First-principles data

| compound | space group | system | theory | remark | result | experiment |
|---|---|---|---|---|---|---|
| MgSnBi2 | I-42d | - | PET-OMAD-S (machine-learned potential) | - | GH 12.50 GPa; aggregate Young's modulus Y (VRH) 33.38 GPa; C11 44.12 GPa; C12 29.18 GPa; C13 28.06 GPa; C33 45.83 GPa | - |
| NbTa2AsO10 | Cm | - | SCAN | doubtful: it includes the strain energy of another functional's geometry | E_f -2.50 eV/atom | - |
| Al3SiCP2N | Pm | - | r²SCAN | - | E_f -0.64 eV/atom | - |
| MoTaO5 | Pmma | - | rMS-RPBEl | - | D(E) averaged from about 0.4 eV below to about 0.4 eV above EF 0.287 states/eV per atom | - |
| CaMoO4 | P4/nbm | - | HSE06+BSE | - | lowest direct exciton binding energy 1.588 eV; first bright exciton energy EX 3.641 eV; reflectivity at 589 nm 12.18 %; real part of the complex refractive index at 589 nm 2.072 | CaMoO4 (powellite, tetragonal, I41/a): refractive index 1.974 (at 589 nm) |
| Ge2TeSe6 | C2/m | -0.8% biaxial strain in the (010) plane | LDA | - | D(E) averaged from about 0.2 eV below to about 0.2 eV above EF 0.175 states/eV per atom | - |
| MnV3Se8 | R-3m | - | rev-vdW-DF2 | not the ground state | E_f -0.62 eV/atom | - |
| MgPbSe2 | P4/mmm | P-1 configuration, 67% heteroatomic pairs | PET-OMat-S (machine-learned potential) | - | polycrystalline transverse sound velocity 2.190 km s⁻¹; Debye temperature from elastic wave velocities 244.4 K | - |